First-principles data

SevenNet-l3i5 (machine-learned potential) predicts that NbZrPb2O6 (#123) (at 12 GPa) has a volume of 13.5 Å³ per atom.

PET-OMat-S (machine-learned potential) predicts that Zn3Hf4 (#191) has a lowest optical phonon at the zone centre (negative if imaginary) of 62.05 cm⁻¹.

HSE06@PBE predicts that PbSrZr2O6 (Amm2) has a calculated smallest direct gap of 5.057 eV.

PBE+D3(BJ) gives MoWP2I2 (#187) a lattice constant a of 3.350 Å, a lattice constant c of 12.20 Å, a density of 8.346 g/cm³ and a mean distance to the nearest neighbour of 2.611 Å.

GGA-PBE predicts that PdScSb (#216) (on the lattice of ScNiSb) has a bulk modulus of 175 GPa.

rVV10 gives Sn2Co2Th (#129) (spins ferromagnetic) (remark: doubtful: it includes the strain energy of another functional's geometry) an energy of formation of -0.26 eV per atom.

PBE+D3(BJ) gives As2O2BrI (#99) a density of 5.712 g/cm³, a mean distance to the nearest neighbour of 2.437 Å, a lattice constant a of 3.634 Å, a lattice constant c of 8.558 Å and a mean distance from the As site to its 4 nearest neighbours of 2.129 Å.

PET-MAD-S 1.6 (machine-learned potential) gives Ga4P2AsSb (#8) (+1.5% shear strain between [100] and [010]) an energy relative to the unstrained cell of 0.566 meV/atom and a shear stress of 0.509 GPa.